First-principles data

| Compound | Space group | Method | Mean interatomic distance between ruthenium and its 6 nearest neighbouring atoms [Å] |
|---|---|---|---|
| TaCoRu | Imma | PBEsol | 2.456 |